Simulation summary

We ran r2SCAN on HfCoNi₄ (F-43m, no. 216) and found that its formation energy is -0.3 eV/atom.